[transition-state theory on optB88-vdW//r²SCAN+rVV10] amorphous HfO₂ with 6.7 OH per 100 Å² of surface, reaction O-H* + HfCl4 → O-HfCl3* + HCl at a full inhibitor layer of methanethiol (bound by MeSH + OH* → CH3S* + H2O; 3.3 per nm²), less one molecule per cell,, lateral cell area 1.19 nm², under 10 Pa of gas (remark: not checked against measurements; from a constrained structure, not a true saddle; one patch of a glass that a learned potential made; with estimated vibrations): log10 of the net turnover frequency in s⁻¹ at 150 °C, neglecting competing reactions = 1.3, log10 of the net turnover frequency in s⁻¹ at 250 °C, neglecting competing reactions = 3.4, log10 of the net turnover frequency in s⁻¹ at 350 °C, neglecting competing reactions = 3.5
[optB88-vdW//r²SCAN+rVV10] bare TiN(100), reaction [C3H4F3S]* + MoCl5 → Cl* + [C3H4F3S]MoCl4 at a full inhibitor layer of CF3C2H4SH (bound by CF3C2H4SH → C3H4SF3* + ½ H2; 5.6 per nm²), 1.78 nm² cell (remark: not checked against measurements; the top may be a constrained point on the way into the layer): ΔE_TS (vs. separated reactants) = 3.52 eV
[transition-state theory on optB88-vdW//r²SCAN+rVV10] methylated amorphous SiO2 (a model of SiOCH), with 2.8 Si-CH3 and 1.4 OH per nm², carrying the product of O-H* + Mo(C6H6)2 → O-Mo(C6H6)(C6H6·H)*, reaction Mo(C6H6)(C6H6·H)* + H2 → MoH(C6H6)* + C6H6·H2, lateral cell area 1.45 nm², under 10 Pa of gas (remark: not checked against measurements; a lower path may exist; one patch of a glass that a learned potential made; the slab may have a lower form; with estimated vibrations): log10(k/s⁻¹) from the adsorbed state at 250 °C = 1.1